{"compound": "Na1 Sc4 Si3 Te1 Y3", "space_group": "P4/nmm", "method": "r2SCAN", "density [g/cm³]": 3.91, "energy above competing phases [meV/atom]": 101, "cohesive energy [eV/atom]": 4.54, "states at Fermi level [per eV per atom]": 0.50}
{"compound": "Li1 Mo1 Pd3", "space_group": "I4mm", "method": "r2SCAN", "density [g/cm³]": 9.80, "energy above competing phases [meV/atom]": 60, "cohesive energy [eV/atom]": 4.08, "states at Fermi level [per eV per atom]": 0.52}
{"compound": "IrSiS", "space_group": "P21/c", "method": "r2SCAN", "density [g/cm³]": 8.77, "energy above competing phases [meV/atom]": -24, "cohesive energy [eV/atom]": 5.62}
{"compound": "Au3 K2 O8 Si4", "space_group": "P-1", "method": "r2SCAN", "density [g/cm³]": 5.17, "energy above competing phases [meV/atom]": 206, "cohesive energy [eV/atom]": 5.21, "states at Fermi level [per eV per atom]": 0.05}
{"compound": "Ir3 Ni1 Rh2 W2", "space_group": "Amm2", "method": "r2SCAN", "density [g/cm³]": 18.02, "energy above competing phases [meV/atom]": 31, "cohesive energy [eV/atom]": 6.88, "states at Fermi level [per eV per atom]": 0.63}
{"compound": "Al1 K1 Ni2 O6", "space_group": "Cmcm", "method": "r2SCAN+U", "density [g/cm³]": 3.60, "energy above competing phases [meV/atom]": -6}
{"compound": "Ga1 O6 Sc1 W1", "space_group": "C2/c", "method": "r2SCAN", "density [g/cm³]": 6.43, "cohesive energy [eV/atom]": 6.17}
{"compound": "diyttrium tritelluride (Y2Te3)", "space_group": "R-3m", "method": "r2SCAN+D4", "density [g/cm³]": 5.32}
{"compound": "black dioptase (copper(II) metasilicate)", "space_group": "R-3", "method": "r2SCAN", "density [g/cm³]": 2.98, "energy above competing phases [meV/atom]": 50, "cohesive energy [eV/atom]": 5.49}
{"compound": "Ge1 Si1 Te2", "space_group": "R3m", "method": "r2SCAN", "density [g/cm³]": 5.51, "energy above competing phases [meV/atom]": 215, "cohesive energy [eV/atom]": 3.15}
{"compound": "Al1 Fe3 Te2", "space_group": "P63/mmc", "method": "r2SCAN", "density [g/cm³]": 6.02, "energy above competing phases [meV/atom]": 143, "cohesive energy [eV/atom]": 3.80, "states at Fermi level [per eV per atom]": 0.65}
{"compound": "Co1 Ge2 Ti1", "space_group": "Pbam", "method": "r2SCAN", "density [g/cm³]": 7.55, "energy above competing phases [meV/atom]": 32, "cohesive energy [eV/atom]": 4.69, "states at Fermi level [per eV per atom]": 0.56}
{"compound": "Fe1 O6 Sr2 Ti1", "space_group": "P4/mmm", "method": "r2SCAN+U", "density [g/cm³]": 5.32, "energy above competing phases [meV/atom]": 3, "states at Fermi level [per eV per atom]": 0.06}
{"compound": "Cs1 Nb16 O32 Sr6", "space_group": "Pmm2", "method": "r2SCAN", "density [g/cm³]": 5.55, "energy above competing phases [meV/atom]": 35, "cohesive energy [eV/atom]": 6.55, "states at Fermi level [per eV per atom]": 0.11}
{"compound": "Nb12 Se25 Ti1", "space_group": "R3m", "method": "r2SCAN+rVV10", "density [g/cm³]": 6.23, "energy above competing phases [meV/atom]": 10, "cohesive energy [eV/atom]": 5.08, "states at Fermi level [per eV per atom]": 0.22}
{"compound": "Li6 O2 Te1", "space_group": "Fd-3m", "method": "r2SCAN", "density [g/cm³]": 2.83, "energy above competing phases [meV/atom]": 37, "cohesive energy [eV/atom]": 3.62}
{"compound": "dicalcium stannide (Ca2Sn)", "space_group": "P4/n", "measured": "Ca2Sn (Pnma): density 3.47 g/cm³ (single crystal, 273 K)", "method": "r2SCAN+rVV10", "density [g/cm³]": 3.22, "energy above competing phases [meV/atom]": 68, "cohesive energy [eV/atom]": 3.34}
{"compound": "Co2 O6 Te1", "space_group": "P-31m", "method": "r2SCAN+U+rVV10", "density [g/cm³]": 5.81, "energy above competing phases [meV/atom]": 88}
{"compound": "CrCoSi2", "space_group": "P21", "method": "r2SCAN", "density [g/cm³]": 6.14, "energy above competing phases [meV/atom]": 91, "cohesive energy [eV/atom]": 4.66, "states at Fermi level [per eV per atom]": 0.42}
{"compound": "O16 Pt1 W4 Zn3", "space_group": "P-1", "method": "r2SCAN+U", "density [g/cm³]": 8.20, "energy above competing phases [meV/atom]": 68}
{"compound": "Hf12C8Sb8Te", "space_group": "R3m", "method": "r2SCAN", "density [g/cm³]": 9.17, "cohesive energy [eV/atom]": 6.27, "states at Fermi level [per eV per atom]": 0.184}
{"compound": "SrCuZnGaSe2S2", "space_group": "P31", "method": "r2SCAN", "density [g/cm³]": 4.62, "energy above competing phases [meV/atom]": 54, "cohesive energy [eV/atom]": 3.73}
{"compound": "Hg1 Mg1 P2 Sn2", "space_group": "P-3m1", "method": "r2SCAN+rVV10", "density [g/cm³]": 6.46, "cohesive energy [eV/atom]": 2.98, "states at Fermi level [per eV per atom]": 0.296}
{"compound": "CuMo2O6", "space_group": "P-1", "method": "r2SCAN+U", "density [g/cm³]": 4.64, "states at Fermi level [per eV per atom]": 0.127}